Within LAK on r²SCAN geometries, an O atom (bonded to 2 In, 1 Ga and 1 Zn; 2.60 Å from the defect) at an O vacancy holding two H (charge 0; as two H on metals; the missing O was bonded to 2 In and 2 Zn; nearest metals Zn at 2.1 Å, In at 2.2 Å, Zn at 2.6 Å, In at 3.2 Å and Ga at 3.4 Å) in amorphous InGaZnO4 of low density (5.24 g/cm³) (remark: such values missed their lab check; a learned potential made the glass; includes a lasting rearrangement of the glass) is found to have a nuclear quadrupole coupling constant C_Q of ¹⁷O of -1.26 MHz.

Within LAK on r²SCAN geometries, an O atom (bonded to 1 In and 2 Ga; 3.96 Å from the defect) at an O vacancy holding one H (charge +1; as H on metal; the missing O was bonded to 3 Ga; nearest metals Ga at 1.7 Å, Ga at 1.9 Å, Ga at 2.0 Å, Zn at 3.5 Å and Zn at 3.5 Å) in amorphous InGaZnO_x (In/Ga/Zn molar ratio 1/3/2) (remark: such values missed their lab check; a learned potential made the glass) is found to have a nuclear quadrupole coupling constant C_Q of ¹⁷O of 5.05 MHz.